Calculated properties

* La₄CoTe₂(100) slab [I4/mmm, tetragonal], 4.8 Å slab: PBEsol+DMFT largest long-lived d-shell local moment in the paramagnetic state 0.072 Bohr magnetons, largest unscreened (instantaneous) d-shell local moment 1.415 Bohr magnetons, quasi-particle mass in units of the bare band mass 1.022
* Ti₃Co₂Ga₃(10-10) slab [P-62m, hexagonal], 11.4 Å slab: PBEsol+DMFT largest long-lived d-shell local moment in the paramagnetic state 0.188 Bohr magnetons, largest unscreened (instantaneous) d-shell local moment 1.643 Bohr magnetons, quasi-particle mass in units of the bare band mass 1.249
* HfMn4Ga [F-43m], neutral Ga-on-Hf antisite, 24-atom cell: PBEsol+DMFT largest long-lived d-shell local moment in the paramagnetic state 1.180 Bohr magnetons, largest unscreened (instantaneous) d-shell local moment 2.329 Bohr magnetons
* CoNi2Se4 [C2/m]: PBEsol+DMFT largest long-lived d-shell local moment in the paramagnetic state 0.246 Bohr magnetons, largest unscreened (instantaneous) d-shell local moment 1.432 Bohr magnetons, quasi-particle mass in units of the bare band mass 1.370
* Fe4Co3NiPt4 [Imm2]: PBEsol+DMFT largest long-lived d-shell local moment in the paramagnetic state 2.691 Bohr magnetons, largest unscreened (instantaneous) d-shell local moment 2.872 Bohr magnetons
* Hf₄NbC₅ [C2/m, monoclinic]: PBEsol+DMFT largest long-lived d-shell local moment in the paramagnetic state 0.087 Bohr magnetons, largest unscreened (instantaneous) d-shell local moment 1.645 Bohr magnetons
* Co₄PdNi(11-20) slab [P3m1, trigonal], 3.8 Å slab: PBEsol+DMFT largest long-lived d-shell local moment in the paramagnetic state 1.650 Bohr magnetons, largest unscreened (instantaneous) d-shell local moment 1.905 Bohr magnetons, quasi-particle mass in units of the bare band mass 4.459
* Mn₃CoSi₄ [R3, rhombohedral], zinc atom occupying a cobalt lattice site, 1-in-4 replacement: PBEsol+DMFT largest long-lived d-shell local moment in the paramagnetic state 0.692 Bohr magnetons, largest unscreened (instantaneous) d-shell local moment 1.988 Bohr magnetons
* MgTaRh₂(100) slab [I4/mmm, tetragonal], 4.2 Å slab: PBEsol+DMFT largest long-lived d-shell local moment in the paramagnetic state 0.054 Bohr magnetons, largest unscreened (instantaneous) d-shell local moment 1.180 Bohr magnetons, quasi-particle mass in units of the bare band mass 1.050
* TaMn₄Ga [F-43m, cubic], neutral antisite gallium on the manganese sublattice, 24-atom supercell: PBEsol+DMFT largest long-lived d-shell local moment in the paramagnetic state 0.773 Bohr magnetons, largest unscreened (instantaneous) d-shell local moment 2.133 Bohr magnetons
* dittmarite-type KH₂MnPO₅(100) slab, 11.3 Å slab: PBEsol+DMFT (remark: not the ground state) largest long-lived d-shell local moment in the paramagnetic state 4.863 Bohr magnetons, largest unscreened (instantaneous) d-shell local moment 4.876 Bohr magnetons
* Fe₇Pt₆ [R-3m, rhombohedral]: PBEsol+DMFT largest long-lived d-shell local moment in the paramagnetic state 2.183 Bohr magnetons, largest unscreened (instantaneous) d-shell local moment 2.570 Bohr magnetons
* Mo₆PtNi [P4/mmm, tetragonal], neutral vacancy on the nickel sublattice, 32-atom supercell: PBEsol+DMFT largest long-lived d-shell local moment in the paramagnetic state 0.113 Bohr magnetons, largest unscreened (instantaneous) d-shell local moment 1.769 Bohr magnetons
* RbCrSe₂(11-20) slab [R3m, rhombohedral], 7.6 Å slab: PBEsol+DMFT largest long-lived d-shell local moment in the paramagnetic state 3.257 Bohr magnetons, largest unscreened (instantaneous) d-shell local moment 3.450 Bohr magnetons
* La₂Mn₂CGe₂(010) slab [C2/m, monoclinic], 6.1 Å slab: PBEsol+DMFT largest long-lived d-shell local moment in the paramagnetic state 2.496 Bohr magnetons, largest unscreened (instantaneous) d-shell local moment 2.936 Bohr magnetons
* Ti₂VCN₂ [I4mm, tetragonal], neutral vacancy on the nitrogen sublattice (next to 5 Ti and 1 V), 30-atom supercell: PBEsol+DMFT largest long-lived d-shell local moment in the paramagnetic state 0.584 Bohr magnetons, largest unscreened (instantaneous) d-shell local moment 1.883 Bohr magnetons